Calculated properties

Crystal	Symmetry	Case	Theory	Remark	Conduction band minimum below the vacuum level [eV]
Cs2SrMnBr6	P-3m1	(10-10) surface, 20.0 Å film	DFT-PBEsol	-	2.91
Mn2Ga2Se5	P-3m1	nanosheet, thickness 1 layer	hybrid DFT (HSE06)	not the ground state; doubtful	3.89
RbKMgH4 (100)	I4mm	8.1 Å thick	hybrid DFT (HSE06)	-	0.72
RbK5As2	P3m1	(11-20) surface, 11.5 Å film	hybrid DFT (HSE06)	-	2.10